First-principles data

Task: estimate the rev-vdW-DF2 result for Ta(NH2)Cp(CO)2 adsorbed on N-terminated ε-TaN(10-11).
Answer: nearest surface N distance from adsorbate Ta 2.07 Å, shortest adsorbate-surface Ta-Ta bond length 3.04 Å, nearest surface Ta distance from adsorbate C 2.08 Å, nearest surface Ta distance from adsorbate O 2.14 Å, nearest surface Ta distance from adsorbate N 2.29 Å and longest intra-adsorbate Ta-C bond length 2.79 Å